Computed values

compound, space group, system, functional, result
trigonal Pt2Sb3Te, "P-3m1, trigonal", "(0001) surface plane, slab: large", RPBE, ΔE_O (RPBE) 1.47 eV
La2MgCrO6, P-1, -, DFT-r2SCAN, rigidity modulus 73 GPa; Young modulus 191 GPa